First-principles data

[DFT-r2SCAN] Hf3Mn4P4 in Immm: Mn-site μ_spin magnitude (incl. SOC) = 2.51 μB
[DFT-r2SCAN] Rb2NaGdF6 in Fm-3m: nearest-neighbour Gd–F distance = 2.20 angstrom, nearest-neighbour Na–F distance = 2.25 angstrom, nearest-neighbour Rb–F distance = 3.15 angstrom
[r2SCAN shifted to the HSE06 gap] yttrium calcium oxyborate in Cm: refractive index at 589 nm at 19° to the c axis = 1.71, nb(589 nm) = 1.73, index of refraction at 589 nm along a principal axis tilted 30° from a = 1.74 [experiment: Ca4YO(BO3)3 (Cm): refractive index = 1.7256 (single crystal, at 1061 nm, greatest principal value, Nd-doped)]
[r2SCAN+rVV10] InSb2Se in R3m: bulk elastic modulus = 36 GPa
[r2SCAN shifted to the HSE06 gap] K2Be2Si6O15 in Cmc2_1: threshold energy for direct absorption of 1 per micrometer = 7.43 eV, calculated absorption onset energy minus bandgap = 0.78 eV, threshold energy for direct absorption of 10 per micrometer = 8.93 eV, direct absorption coefficient at 589 nm = 0.00 per μm, maximum theoretical PV efficiency for a 0.5-micrometer-thick absorber (direct absorption only) = 0.0 %
[r2SCAN+rVV10] AsS5F in P1: effective mass of electrons at an angle of 5° to the crystallographic a axis = 0.38 mₑ, me* at 8° from b = 0.96 mₑ, me* at 4° from the ab-plane normal = 2.2 mₑ
[DFT-r2SCAN] Nb5Ga2Ge in I4/mcm: unscreened Drude plasma frequency ħω_p = 2.96 eV, smallest eigenvalue of the unscreened plasma frequency tensor = 2.32 eV, lowest plasmon energy = 19.78 eV, total solar absorptance of an opaque surface = 43 %, daylight transmission at 10 nm thickness = 18 %, hyperbolic window width = 0.00 eV
[r2SCAN+rVV10] Cs2AgSnBr5 in Cmc2_1: E_form = -1.29 eV per atom
[r2SCAN+rVV10] C14H20O2S in P1: E_form = -0.15 eV per atom
[r2SCAN+rVV10] RbUSeS in R3m: DOS at EF with SOC = 0.13 per eV per atom
[DFT-r2SCAN] gadolinium iodate in P2_1/c: m*h (∥ [10−1]) = 3.0 mₑ, hole effective mass along [010] = 7.6 mₑ, effective mass of holes at 21° to the bc-plane normal = 7.6 mₑ
[r2SCAN+rVV10] Ag2OsCl6 in R-3: electron density-of-states effective mass = 2.3 mₑ, effective DOS Nc (T = 300 K) = 9e+19 per cm³, energy distance to the next-lowest conduction band with the same spin orientation = 0.05 eV, hole effective mass = 2.7 mₑ, hole DOS effective mass = 4.7 mₑ, NV (300 K) = 2.5e+20 per cm³